Simulation summary

Task: estimate the r2SCAN+rVV10 result for a neutral Ni-on-Re antisite in NiO₈Re₂ (P3̄m1) (relative to the pure elements, supercell of 33 atoms).
Answer: energy of formation 10.1 eV

Task: estimate the PBEsol result for a neutral Hf-on-Zr antisite (site 3 of 3) in HfN₅NbZr₃ (I4mm) (relative to the pure elements, supercell of 50 atoms) (remark: doubtful: the cells may differ in a second way, such as a distortion that only some of them made, so their differences needn't come from the stated change).
Answer: energy of formation -0.1 eV

Q: What does MACE-MPA-0 (machine-learned potential) give for a neutral P-on-As antisite (site 3 of 4) in As₄In₇PSb₂ (P1) (relative to the pure elements, supercell of 28 atoms)?
A: The energy of formation is 0.1 eV.

Task: estimate the PBEsol result for a neutral S interstitial in Sc8C3NS3 (R-3m) (30-atom cell, from the pure elements).
Answer: energy of formation -4.2 eV

Task: estimate the r2SCAN result for a neutral In-on-As antisite (site 2 of 5) in ordered In₀.₈₇₅Ga₀.₁₂₅As₀.₆₂₅Sb₀.₃₇₅ (R3m) (relative to the pure elements, supercell of 48 atoms).
Answer: energy of formation 2.2 eV

Task: estimate the r2SCAN+SOC result for a neutral La-on-Y antisite in Al₇Cu₂LaY₂ (C2/m) (relative to the pure elements, supercell of 36 atoms) (remark: doubtful: it includes the strain energy of another functional's geometry).
Answer: energy of formation 0.4 eV

Q: What does SCAN+rVV10 give for a neutral vacancy on the Zr sublattice (site 1 of 2) in O₂Zr (C2/m) (supercell size: 36 atoms, chemical potential limit: O-rich) (remark: doubtful: it includes the strain energy of another functional's geometry)?
A: The energy of formation is 7.3 eV.

Q: What does SCAN give for a neutral vacancy on the Pb sublattice (site 2 of 2) in MgPb₄S₅ (Immm) (relative to the pure elements, supercell of 30 atoms) (remark: doubtful: it includes the strain energy of another functional's geometry)?
A: The energy of formation is 2.1 eV.

Q: What does PET-OMAD-S (machine-learned potential) give for a neutral H interstitial in Ir₉NiTi₂ (P4/mmm) (relative to the pure elements, supercell of 48 atoms)?
A: The energy of formation is 0.2 eV.

Task: estimate the MACE-MPA-0 (machine-learned potential) result for a neutral Ge-on-Mn antisite (site 2 of 3) in Co₆GeMn₅ (Immm) (relative to the pure elements, supercell of 24 atoms).
Answer: energy of formation -0.3 eV

Q: What does r2SCAN+SOC give for a neutral W vacancy (site 2 of 2) in Ta2W2S3Se5 (P3m1) (48-atom cell, from the pure elements) (remark: doubtful: it includes the strain energy of another functional's geometry)?
A: The energy of formation is 5.1 eV.

Q: What does r2SCAN give for a neutral Ag vacancy in Au2Ag (I41/amd) (24-atom cell, Au-rich)?
A: The energy of formation is 0.5 eV.